formula	symmetry	case	functional	result
NiZrSi	Pnma	neutral zirconium on the nickel site (Zr$_{Ni}$), 24-atom supercell	r²SCAN	density of states within about 0.4 eV of the Fermi level 0.528 states/eV per atom
VWS4	P-3m1	-	MS-PBEl	density of states within about 0.4 eV of the Fermi level 0.153 states/eV per atom; spin polarisation near the Fermi level -52.31 %; largest spin moment on one atom 0.984 μB